{"formula": "WIr3 (111)", "sg": "Pm-3m, No. 221", "case": "4.5 Å slab", "xc": "WC", "workfunction [eV]": 5.34}
{"formula": "Hf5VRu4 (110)", "sg": "P4/mmm, No. 123", "case": "9.1 Å slab", "xc": "HSE06 hybrid DFT", "remark": "doubtful", "workfunction [eV]": 4.31}
{"formula": "Ni2CuSb", "case": "(110) film, about 10 Å thick", "xc": "HSE06 hybrid DFT", "workfunction [eV]": 4.70}
{"formula": "Ca6Zn5Ga (010)", "sg": "Cmmm, No. 65", "case": "22.9 Å slab", "xc": "HSE06 hybrid DFT", "workfunction [eV]": 3.07}
{"formula": "Sc4RhInGa2 (10-10)", "sg": "R-3m, No. 166", "case": "5.5 Å slab", "xc": "HSE12s", "workfunction [eV]": 3.53}
{"formula": "TiMoAl2 (010)", "sg": "Imm2, No. 44", "case": "6.3 Å slab", "xc": "optB88-vdW", "workfunction [eV]": 4.46}
{"formula": "Cr3C2 (110)", "sg": "Cmcm, No. 63", "case": "8.0 Å slab", "xc": "r2SCAN meta-GGA", "workfunction [eV]": 4.31}
{"formula": "Ni3AsS", "case": "(010) slab, about 13 Å thick, orientation given in the ordered crystal's axes, with tellurium in place of the outermost sulfur", "xc": "GGA-PBEsol", "workfunction [eV]": 4.38}
{"formula": "La2PtAl (11-20)", "sg": "R3m, No. 160", "case": "6.8 Å slab", "xc": "optPBE-vdW", "workfunction [eV]": 3.47}
{"formula": "MnGeTe3", "sg": "R-3, No. 148", "case": "two-dimensional crystal, 1 monolayer", "xc": "DFT-LDA", "workfunction [eV]": 5.15}
{"formula": "LaCo2Zn5 (010)", "sg": "Immm, No. 71", "case": "7.2 Å slab", "xc": "r2SCAN meta-GGA", "workfunction [eV]": 4.07}
{"formula": "TaWC2", "case": "(11-20) slab, roughly 7 Å in thickness, outermost Ta sites occupied by Nb", "xc": "HISS", "workfunction [eV]": 4.24}
{"formula": "Zr2PdAl (110)", "sg": "P4/mmm, No. 123", "case": "6.4 Å slab", "xc": "r2SCAN meta-GGA", "workfunction [eV]": 3.90}
{"formula": "HfZrMo (100)", "sg": "I4mm, No. 107", "case": "5.0 Å slab", "xc": "HSEsol", "workfunction [eV]": 3.42}
{"formula": "LaY5Al4 (110)", "sg": "P4/mmm, No. 123", "case": "10.0 Å slab", "xc": "r2SCAN meta-GGA", "workfunction [eV]": 3.26}
{"formula": "Nb5Mo4Ru (110)", "sg": "P4/mmm, No. 123", "case": "9.0 Å slab", "xc": "r2SCAN meta-GGA", "workfunction [eV]": 4.49}
{"formula": "TiV6Mo5 (010)", "sg": "Cmmm, No. 65", "case": "12.9 Å slab", "xc": "r2SCAN+SOC", "workfunction [eV]": 4.73}
{"formula": "Ta2NbWC3 (11-20)", "sg": "R3m, No. 160", "case": "7.7 Å slab", "xc": "HSE06 hybrid DFT", "workfunction [eV]": 3.96}
{"formula": "Fe4Co4PtNi (010)", "sg": "Amm2, No. 38", "case": "3.6 Å slab", "xc": "BLYP", "workfunction [eV]": 3.96}
{"formula": "WPd12 (001)", "sg": "Im-3, No. 204", "case": "11.0 Å slab", "xc": "r2SCAN+SOC", "workfunction [eV]": 4.90}
{"formula": "MgYGe (001)", "sg": "I4/mmm, No. 139", "case": "22.7 Å slab", "xc": "HSEsol", "workfunction [eV]": 3.00}
{"formula": "PdAu4Ag3 (100)", "sg": "I4/mmm, No. 139", "case": "10.1 Å slab", "xc": "r2SCAN+SOC", "workfunction [eV]": 4.80}
{"formula": "ReB2-type WB2 (10-10)", "case": "10.1 Å slab", "xc": "DFT-LDA", "workfunction [eV]": 4.71}
{"formula": "MnFeGa", "sg": "I4mm", "case": "(110) surface, 5.5 Å film", "xc": "HSE06 hybrid DFT", "remark": "doubtful: the result may owe much to the strain of another method's geometry", "workfunction [eV]": 4.34}